Simulation summary

Calculations on the etch step (*Ge)(*Si)Ge(OH)2 + H2O(g) + H2O(g) → (*Si)Ge(OH)3 + *GeH + H2O(g) (H2O breaking the Ge-Ge back bond, with a second H2O as the proton's relay; once the site has reacted with 1 H2O) on Si0.5Ge0.5(100)-(2×1), with one H on each dimer atom (at the Ge that starts bonded to O at 1.79, O at 1.80, Si at 2.40 and Ge at 2.44 Å, whose 2.44 Å bond breaks, 1.22 nm² cell) with transition-state theory on RPBE//r2SCAN+rVV10 (remark: r2SCAN+rVV10 missed its lab check on barriers; one random arrangement of the alloy) yield a log10 of the rate constant in s⁻¹ for reaction from the adsorbed state at 25 °C of -27.2 and a log10 of the rate constant in s⁻¹ for reaction from the adsorbed state at 250 °C of -10.6.